* SrTeO3 (P21/m): HSE electron complexity factor (HSE06) 2.7, effective mass m* of electrons along the axis of smallest mass from the HSE06 hybrid functional 1.16 m_e, HSE06 electron effective mass along the heaviest direction 7.77 m_e, smallest HSE06 direct gap between the first and second conduction bands near the band edge 1.56 eV, assured Fermi surface complexity factor for electrons from HSE06 2.5, assured DOS mass md* for electrons from HSE06 2.68 m_e
* scheelite-type CaMoO4 (I41/a): HSE electron complexity factor (HSE06) 1, effective mass m* of electrons along the axis of smallest mass from the HSE06 hybrid functional 2.30 m_e, HSE06 electron effective mass along the heaviest direction 4.85 m_e, smallest HSE06 direct gap between the first and second conduction bands near the band edge 0.27 eV, assured Fermi surface complexity factor for electrons from HSE06 1, assured DOS mass md* for electrons from HSE06 2.81 m_e